Q: What does HSE06 on r2SCAN+rVV10 geometries give for rock-salt GaN co-doped with 4.17 at.% Sr and 4.17 at.% Ge (cation basis) (stress-free, one quasi-random Ga44Sr2Ge2N48 cell) (remark: this method missed its lab check)?
A: The calculated band gap (counting any defect levels) is 1.50 eV.

Q: What does PBEsol on HSE06 geometries give for Tc on Ga's site in monoclinic Ga2O3 (charge +2, spin 1, on the Ga site with 6 O at a mean 2.00 Å, about C1 symmetry, nucleus: Tc with 6 O at 1.84 to 2.05 Å, part of the defect and with the most spin) (remark: not checked against measurements)?
A: The ⁹⁹Tc nuclear quadrupole coupling constant (NQCC), eQV_zz/h is 34.0 MHz.

Task: estimate the harmonic transition-state theory on r2SCAN+rVV10//rev-vdW-DF2 result for RhCl₂* → RhCl* + Cl* on Al/Rh-terminated RhAl(110) with 7.9 preadsorbed CH per nm² (1.01 nm² cell) (remark: the same calculation in rev-vdW-DF2 missed its lab check on clean surfaces' barriers; the surface itself rearranges; the barrier may be too high, as the path starts above the reactants' lowest state; the saddle has no imaginary mode on a rigid slab; the layer rearranges into a higher form than its reference, and a lower one may exist; the search may have missed a lower arrangement of the layer; the barrier may be too low, as DFT didn't follow the whole path).
Answer: log₁₀ of the forward rate constant kf (s⁻¹) at 200 °C -5.7, log₁₀ of the forward rate constant kf (s⁻¹) at 300 °C -2.5, log₁₀ of the forward rate constant kf (s⁻¹) at 400 °C -0.2 and base-10 logarithm of the per-site reverse rate constant in s⁻¹ at 300 °C and unit coverages 1.2

Task: estimate the r2SCAN+rVV10 result for layered hexagonal (held flat) GaN with Dy on 4.17% of the cation sites (stress-free, one quasi-random Ga46Dy2N48 cell).
Answer: ECN(Ga) 3.5, mean bond length of gallium atoms 1.944 angstrom, ECN(Dy) 4.5, mean bond length of dysprosium atoms 2.216 angstrom, ECN(N) 3.5 and mean bond length of nitrogen atoms 1.948 angstrom

Task: estimate the TASK result for W on Ga's site near the interface of amorphous Al2O3 on β-Ga2O3(-201) (0.3 Å into the β-Ga2O3 from interface 1) (remark: one site in one model; one charge is only metastable).
Answer: ε(+1/0) above the β-Ga₂O₃ valence band maximum 4.28 eV

Task: estimate the r2SCAN-D4/SMD//B3LYP-D4 result for aqueous-phase Si–Ge bond scission by HF + H₃O⁺ in the SiGe model cluster SiH₃-GeH₃ (3 further explicit waters, etchant at 1 mol/L, its parts already together, an alternative to the lowest path found, associative path) (remark: this method missed its lab check; ωB97M-V's barriers for Ge and SiGe are far above those from measured etch rates).
Answer: effective activation Gibbs energy at 25 °C (maximum rise above the lowest preceding minimum, reactants included) 128.4 kJ/mol

Q: What does rev-vdW-DF2 give for an ordered monolayer of the carboxylic acid C7H6O2 (R-COOH → RCOO* + H*, R = phenyl, H* on a surface anion) on adsorbate-free rutile-type SnO₂(110) (3.11 molecules per nm², 2 per cell) (remark: sensitive to the slab's thickness)?
A: The mean number of adsorbate–substrate bonds is 1.5 per molecule and the average distance from the adsorbate's O to the surface Sn atoms it is bonded to is 2.15 angstrom.

Q: What does ωB97M-V/C-PCM//B3LYP-D4 give for HF-mediated Ti–O bond scission in the TiO₂ model cluster Ti(OH)₃-OTi(OH)₃ in water (4 further explicit waters, etchant at 1 mol/L, a path on which the metal first binds the new group) (remark: this method missed its lab check; includes the metal's uptake of water; the metal may hold too few waters; forms with a further bridge, which can be much lower, were left out)?
A: The G(reactant complex) − G(separated reactants) at 25 °C is -7.0 kJ/mol, the G_rel of the 1st TS (forming Ti–F bond, 25 °C, zero at separated reactants) is 5.7 kJ/mol, the intermediate free energy referenced to the free reactants (bond not yet broken, entering group other than water bonded to the metal, 25 °C) is -58.5 kJ/mol, the relative free energy of TS2 at 25 °C (Ti-O cleavage, separated reactants taken as zero) is -6.6 kJ/mol and the ΔG of the product complex vs. separated reactants (25 °C) is -12.3 kJ/mol.

Q: What does HISS give for a germanium vacancy close to the interface between SiO₂ and Si₀.₅Ge₀.₅(001) strained to the Si lattice constant (3.3 Å into the Si0.5Ge0.5 from interface 2, at a site bonded to 2 Ge + 2 Si, Fermi level at the VBM of Si0.5Ge0.5, against Ge) (remark: one site in one model; not converged with the cell's size; not checked against measurements)?
A: The ΔHf (q = +1) is 4.12 eV.

Q: What does HSE give for Pt_Si in 4H-SiC (space group P6₃mc) (4H polytype, charge -2, spin 1, on the hexagonal site of Si, about C3v symmetry, nucleus: Si with 4 C at 1.80 to 1.90 Å, 3.1 Å from the atom with the most spin, mean of 3 alike) (remark: the ground state is unsure; the isotropic part lacks core polarization)?
A: The ²⁹Si Fermi contact term is -11.5 MHz and the ²⁹Si dipolar hyperfine coupling T (A∥ = a_iso + 2T) is -0.66 MHz.

Q: What does r2SCAN with semicore states give for an O atom (bonded to 4 Zn at 1.92 to 1.99 Å) in amorphous indium gallium zinc oxide with an atomic ratio of In:Ga:Zn = 1:1:4 (defect-free, quenched sample 6) (remark: such values missed their lab check; a learned potential made the glass)?
A: The C_Q (e²qQ/h) of ¹⁷O is 1.70 MHz.

Q: What does r²SCAN give for a substrate-free layer, 3.03 nm thick, parallel to the (101̄0) plane of WC (space group P6̄m2) (24 atomic layers, unlike faces with the top one C-terminated, 300 K, current along [0001], by projection on atomic spheres) (remark: magnetic here, unlike the bulk, perhaps spuriously; functionals differ widely on its moments; another spin state competes)?
A: The proportion of conductance from surface states in the ballistic limit (weight within 5 Å of the surface exceeding 75%) is 50 %.

Q: What does r2SCAN+rVV10 give for (Ga, Ta) co-doped BaTiO₃ perovskite (1 Ga and 1 Ta on Ti sites per 8 f.u.) (lowest arrangement found, stress-free, space group Cm, pseudocubic axes a ≤ b ≤ c) (remark: this method missed its lab check; the cell is polar, so this may be a frozen ferroelectric's response)?
A: The frequency of the a-polarised soft phonon is 146 cm-1, the soft-mode frequency ωs in the b direction is 146 cm-1, the soft-mode wavenumber along c is 177 cm-1, the soft-mode fraction of the ionic dielectric constant along a is 0.12, the Δε_soft/ε_ion along b is 0.12 and the c-axis soft-mode contribution normalized to the c-axis ionic dielectric constant is 0.19.

Task: estimate the r2SCAN molecular dynamics result for one impact of a neutral 15 eV Ar atom on initially clean Si(100)-p(2×2) buckled-dimer surface with Cl at a coverage of 10.2 × 10¹⁴ cm⁻² (incident along the normal, aimed at a point 0.1 Å from the highest atom, which is Cl, on a line that passes 0.10 Å from Cl 1.0 Å above the top and 1.68 Å from Si at the top, slab at 0 K, depths below the host's highest atom, negative above it) (remark: one trajectory, not a mean).
Answer: projectile nearest-neighbour distance after 107.2 fs 3.32 angstrom, projectile nearest-neighbour distance after 149.2 fs 3.69 angstrom, projectile nearest-neighbour distance after 233.2 fs 3.91 angstrom, projectile nearest-neighbour distance after 359.2 fs 3.71 angstrom, projectile nearest-neighbour distance after 485.2 fs 3.67 angstrom and projectile nearest-neighbour distance after 569.2 fs 4.03 angstrom

Task: estimate the HSE06 ΔSCF on r2SCAN geometries result for an O atom (neighbours Ga at 1.88 Å (which has 4 O), In at 2.06 Å (5 O), In at 2.30 Å (6 O); 2.24 Å from the defect) at an O vacancy (charge +2; the missing O was bonded to 2 In and 1 Ga; nearest metals Ga at 2.0 Å, In at 2.2 Å, In at 2.5 Å, Ga at 3.3 Å and Zn at 3.6 Å) in amorphous indium gallium zinc oxide with an atomic ratio of In:Ga:Zn = 2:1:2 (remark: not checked against measurements; a learned potential made the glass; includes a lasting rearrangement of the glass; without the cell's charged background, about 0.2 eV higher per unit of positive charge).
Answer: oxygen 1s core-level binding energy minus its mean value in the film without defects 0.27 eV

Q: What does rev-vdW-DF2 give for the reaction Si3H8* → SiH3SiHSiH3* + H* on Co/Si-terminated CoSi(100) precovered with 1.9 (Cp) per nm² (1.56 nm² cell) (remark: not checked against measurements; an adsorbate has partly split; an adsorbed state may be short-lived; it may split as it lands)?
A: The reaction energy E_rxn, non-interacting separate adsorbates is -0.48 eV.

Q: What does r2SCAN+rVV10 give for CO2 adsorbed on hydroxylated monoclinic HfO2(001), with 7.6 bridging OH per nm² (coverage 0.95 per nm², intact) (remark: a bond of the surface opens)?
A: The net atoms-in-molecules (Bader) charge on the adsorbate is -0.22 e and the vacuum-level change caused by the adsorbate is 0.64 eV.

Q: What does HISS give for Ag_Hf in ordered Hf₀.₅Zr₀.₅O₂ (space group Pc) (net spin 0 μB at charge -1 and 1 μB at charge -2) (remark: the host also self-traps holes; such barriers missed their lab check, and real ones can be far lower)?
A: The classical hole-capture energy barrier from the crossing of the configuration-coordinate curves, initial charge -2 is 0.24 eV and the Marcus hole-capture barrier, q = -2 is 0.15 eV.

Q: What does PW6B95-D3(BJ)//ωB97X-D3(BJ) give for the gas-phase insertion NbH3Cp2 + SiF2 → NbH2(SiHF2)Cp2 (remark: the same calculation in ωB97M-V missed its lab check on transition metals' reaction enthalpies)?
A: The heat of reaction ΔH at 298 K is -214.2 kJ/mol.

Q: What does r²SCAN give for an In atom (bonded to 4 O and 1 H; to 5 O without the defect; 1.96 Å from the defect) at an O vacancy holding one H (charge +1; as H on metal; the missing O was bonded to 2 In and 2 Zn; nearest metals Zn at 1.9 Å, In at 2.3 Å, Zn at 2.6 Å, In at 2.7 Å and Zn at 3.1 Å) in amorphous In-Zn-O with In:Zn = 1:2 (remark: such values missed their lab check, which had only other elements; a learned potential made the glass; the sign means little, as η is near 1)?
A: The quadrupole coupling constant C_Q of ¹¹⁵In is 270 MHz and the quadrupole asymmetry parameter η is 0.92.

Q: What does ωB97M-V/SMD//B3LYP-D4 give for the aqueous cleavage of the Sn-O bond of Sn(CH3)2(OH)-OSn(OH)2CH3 (a cluster model of a tin-oxo resist) by H2O2 (keeping its O-O bond) (3 further explicit waters, etchant at 1 mol/L, a path on which the metal first binds the new group) (remark: this method missed its lab check; includes the metal's uptake of water; the metal may hold too few waters; forms with a further bridge, which can be much lower, were left out)?
A: The ΔE_elec of the reactant complex vs. separated reactants is -75.5 kJ/mol, the ΔE_elec of TS1 (Sn–O formation, H transfer) vs. separated reactants is -45.2 kJ/mol, the reaction intermediate electronic energy (bond not yet cleaved, incoming non-water group coordinated to the metal, zero at infinitely separated reactants) is -80.5 kJ/mol and the electronic energy of the post-reaction complex with respect to the separated reactants is -60.6 kJ/mol.

Task: estimate the DD-PBE0 on HSE06 geometries result for Au_Ga in GaN (charge +1, spin 3/2, about C3v symmetry, nucleus: Ga with 4 N at 1.94 to 1.96 Å, 3.23 Å from the atom with the most spin, mean of 3 alike).
Answer: e²qQ/h for ⁶⁹Ga 11.4 MHz and spin density integrated over the atom's Voronoi cell 0.003 electrons

Q: What does GGA-PBEsol give for Re on Ni's site next to a vacancy of Ni in Ni (space group Fm-3m) (in the lowest form on its migration path) (remark: a rival form or path lies close; the same calculation in RPBE missed its lab check)?
A: The minimum principal component of the elastic dipole tensor (positive = expansive) is 0.2 eV, the middle principal value of the elastic dipole tensor Pij (positive = expands the crystal) is 0.4 eV and the maximum eigenvalue of the elastic dipole tensor Pij (positive = expansive) is 0.4 eV.

Task: estimate the HSE06 (relaxed in HSE06) + transition-state theory with r2SCAN prefactors result for low-density amorphous InGaZnO₄ (mass density 5.24 g/cm³) containing an H_i defect (168-atom sample no. 2) (remark: a learned potential made the glass; the activation energy is too high, to judge by measurements).
Answer: activation energy for defect diffusion (charge +1, 100–400 °C) 0.90 eV

Q: What does TASK give for an O vacancy with added N near the GeO₂/Ge(001) interface (0.4 Å into the amorphous GeO2 from interface 1) (remark: one site in one model; one charge is only metastable; the same calculation in HSE06 missed its lab check)?
A: The Et − Ev (+1/0), Ge is -0.50 eV, the Et − Ev (+1/-1), Ge is -0.29 eV and the Et − Ev (0/-1), Ge is -0.09 eV.

Task: estimate the GGA-PBEsol result for Cu diffusion along the coincidence interface of Rh(111) with O-terminated α-quartz SiO2(0001) (matched at 13:4 surface cells, rotated by 13.9°, SiO2 strained by -1.5% and -1.5%) (remark: the same calculation in r2SCAN missed its lab check; an idealized interface).
Answer: activation energy for diffusion along [1̄01] (including any defect formation energy) 1.73 eV, activation energy for diffusion along [12̄1] (including any defect formation energy) 1.73 eV, activation energy in the easiest direction minus the bulk value -2.05 eV and Qgb − Qv + E_seg (minimum over directions, E_seg < 0 for segregation) -2.68 eV

Task: estimate the harmonic transition-state theory on RPBE//rev-vdW-DF2 result for the reaction MoH2Cp2* → MoH2(cyclo[CCHCHCHCH])(Cp)* + H* on Mo(110) (remark: it probably has a faster way to split).
Answer: reactive sticking coefficient at 300 °C (log10) 0.0

Task: estimate the rev-vdW-DF2 result for the reaction Si(CH3)2(N(C(CH3)(NCH(CH3)2))(CH(CH3)2))* → Si(CH3)(N(C(CH3)(NCH(CH3)2))(CH(CH3)2))* + CH3* on Co(0001) (remark: this method missed its lab check).
Answer: forward activation barrier from the adsorbed reactant 0.76 eV

Task: estimate the HISS result for an O vacancy–N complex near the amorphous Al₂O₃/bixbyite In₂O₃(001) interface (5.2 Å into the amorphous Al2O3 from interface 1) (remark: one site in one model; the passivant doesn't stay bonded at the defect; includes a wider rearrangement of the stack; its depth differs with its charge; the same calculation in HSE06 missed its lab check).
Answer: +5/+4 ionization level above the VBM of bixbyite In₂O₃ 1.55 eV

Q: What does DD-PBE0 on HSE06 geometries give for Zn_Si in zinc-blende Si₀.₅Ge₀.₅ (space group F4̄3m) (an ordered alloy, charge 0, spin 1, about C3v symmetry, nucleus: Si with 4 Ge at 2.37 to 2.41 Å, 2.37 Å from the atom with the most spin, mean of 3 alike) (remark: probably depends on the cell's size; the isotropic part lacks core polarization)?
A: The ²⁹Si Fermi contact term is 2.00 MHz and the ²⁹Si dipolar hyperfine coupling T (A∥ = a_iso + 2T) is -0.61 MHz.

Task: estimate the optB86b-vdW on r2SCAN geometries result for Fe_Ta in Ta (space group Im3̄m).
Answer: Fe magnetic moment 0 μ_B

Q: What does r2SCAN+rVV10 give for Hf(NMe2)4 adsorbed on fluorinated bixbyite In2O3(111), with 10.1 F per nm² (coverage 0.56 per nm², intact) (remark: not checked against measurements; the gap nearly closes, so it's sensitive to the cell and method; one of several forms of this termination; a bond of the surface opens)?
A: The Ead (negative values indicate attraction to the surface) is -3.27 eV.